| compound | space group | method | remark | ΔE_mix vs. Fm-3m YN and Fm-3m YAs [meV/atom] |
|---|---|---|---|---|
| Y2AsN | #123 | HSE06 | doubtful: the cell and its end members may not have kept one structure | 495.2 |